Calculated properties

compound & system & theory & average electron effective mass [mₑ] & experiment \\
\hline
3R-molybdenum diselenide & uniaxial strain ∥ [0001]: -1% & LDA (VWN) & 0.56 & MoSe2 (P63/mmc): electron mass = 0.8 m_e (monolayer) \\
monoclinic benzene (C$_{6}$H$_{6}$) & P = 0.5 GPa & rVV10 & 1.32 & - \\